hcp lutetium / r²SCAN / N(E) within ~0.2 eV of E_F: 1.646 states/eV per atom / mean Fermi velocity ⟨v_F⟩: 3.036 10⁵ m/s
orthorhombic C2H3P [Cmc21] / rVV10 / calculated energy band gap: 3.11 eV
cubic NbCo2Pb [Fm-3m], cell parameters taken from NbCo2Sn / r²SCAN / net spin moment: 0.75 Bohr magnetons per atom
Zr4NiPdP2 [Pm] / r²SCAN / average Ni-site bond length (2 nearest neighbors): 2.325 angstrom
tetragonal Cu2Al3 [I4/mmm] / HLE17 / N(E) within ~0.2 eV of E_F: 0.319 states/eV per atom
orthorhombic Cr3Zn [Cmmm] / rev-vdW-DF2 / N(E) within ~0.2 eV of E_F: 0.698 states/eV per atom / mean Fermi velocity ⟨v_F⟩: 3.532 10⁵ m/s
trigonal Ba3Mn2FeO9 [P3m1], -0.75% isotropic strain within the (0001) plane / r²SCAN / net spin moment: 0.27 Bohr magnetons per atom
orthorhombic Cr2Fe [Cmcm] / LDA (VWN) / N(E) within ~0.2 eV of E_F: 1.198 states/eV per atom / near-E_F spin polarization: 18.30 % / largest on-site spin moment: 1.494 μ_B